We ran PBE on a nanosheet of CrNbTe$_4$ (under an in-plane biaxial strain of +2%) and found that its WF is 4.77 eV.
When a nanosheet of LuTaS$_2$Se$_2$ (under an in-plane biaxial strain of -0.5%) is calculated with rSCAN (remark: doubtful), the WF is 5.86 eV.
When a nanosheet of SnSTe is calculated with r2SCAN+D3(BJ)-ATM (remark: doubtful), the WF is 5.70 eV.
We ran r²SCAN on a nanosheet of HfMoS$_4$ (constrained to the TiMoS$_4$ lattice) and found that its WF is 6.23 eV.
We ran PBEsol on a nanosheet of ZrCl (under an in-plane biaxial strain of +1.6%) and found that its WF is 3.81 eV.
We ran RPBE on a nanosheet of HfSnS$_2$Se$_2$ (uniaxial strain of -2% in the sheet plane, transverse to the shortest primitive vector) (remark: doubtful) and found that its WF is 5.95 eV.
We ran revPBE on a nanosheet of NiSe (under an in-plane biaxial strain of +1%) and found that its WF is 4.52 eV.
When a nanosheet of Hf$_2$VSe$_6$ (under an in-plane biaxial strain of -0.5%) is calculated with PBE, the WF is 5.47 eV.
We ran PBE on a sheet of MoReS2Te2 (+2.4% uniaxial strain along a shortest lattice vector, other dimensions held) (remark: doubtful) and found that its WF is 3.66 eV.
We ran PBEsol on a nanosheet of NbWO$_4$ and found that its WF is 7.21 eV.
When a nanosheet of NbSSe (under an in-plane biaxial strain of -1.5%) is calculated with AM05 (remark: doubtful), the WF is 5.60 eV.
We ran MS2 on a nanosheet of CoBiSbTe$_4$ (remark: doubtful) and found that its WF is 4.27 eV.
When a nanosheet of VAsBr is calculated with PBE (remark: doubtful), the WF is 4.05 eV.
When a sheet of SrSbSe2Br is calculated with vdW-DF-C09, the WF is 4.76 eV.
When a nanosheet of TiSnSe$_4$ is calculated with PBE, the WF is 5.67 eV.
When a nanosheet of Mn$_2$AsPTe$_6$ is calculated with PBEsol (remark: doubtful), the WF is 4.30 eV.